DFT results

| Formula | Case | Method | Remark | Isotropic ¹¹⁵In HFCC [MHz] | Principal hyperfine parameter A$_{ii}$ of ¹¹⁵In (smallest in magnitude) [MHz] | ¹¹⁵In hyperfine coupling tensor principal component (intermediate in magnitude) [MHz] | Principal value of A(¹¹⁵In) with the largest magnitude [MHz] |
|---|---|---|---|---|---|---|---|
| glassy InGaZnO$_{4}$ | In atom (neighbours O at 2.09, 2.12, 2.14 and 2.20 Å; nearest metal Zn at 3.14 Å; 1.98 Å from the defect) at an O vacancy holding one H (charge 0; as H on metal; the missing O was bonded to 2 In and 1 Zn; nearest metals In at 2.0 Å, In at 2.0 Å, Zn at 2.2 Å, Ga at 2.9 Å and Ga at 3.0 Å) | HSE06 on r2SCAN geometries | not checked against measurements; a learned potential made the glass; it may ionize in a larger cell; this method's Ga and In couplings were 30 to 70% too small in two measured radicals; the isotropic part lacks core polarization; this form is never the stable one in HSE06 | 1432 | 1387 | 1393 | 1515 |